DFT results

r2SCAN+rVV10//rev-vdW-DF2 predicts that the reaction cyclo[CCHCHCHCHCH]* → cyclo[CCCHCHCHCH]* + H* on Si/Ti-terminated C54-TiSi$_2$(131) (axes a < b < c) (remark: the same calculation in rev-vdW-DF2 missed its lab check) has an activation barrier from the adsorbed reactant of 0.90 eV.